{"formula": "F-43m BP with [Ge_P] = 1.3×10²¹ cm⁻³ (3.12% of P sites)", "case": "periodically repeated neutral impurity with -43m point symmetry, at the pure host's r2SCAN lattice constants", "xc": "DFT-r2SCAN", "remark": "not checked against measurements", "mean bond distance between the germanium atom and its first neighbours [Å]": 2.049, "Ge off-center displacement [Å]": 0.00, "mean nearest-neighbour distance at the substitution site in the pristine host [Å]": 1.964}
{"formula": "anatase TiO2 (I41/amd) with Ge on 6.25% of the Ti sites (1.8×10²¹ cm⁻³)", "case": "periodic array of neutral dopants, at the undoped r2SCAN lattice, site symmetry -42m", "xc": "DFT-r2SCAN", "remark": "not checked against measurements", "mean bond distance between the germanium atom and its first neighbours [Å]": 1.901, "shortest Ge nearest-neighbor distance [Å]": 1.896, "longest Ge nearest-neighbor bond length [Å]": 1.903, "Ge off-center displacement [Å]": 0.00, "mean nearest-neighbour distance at the substitution site in the pristine host [Å]": 1.951}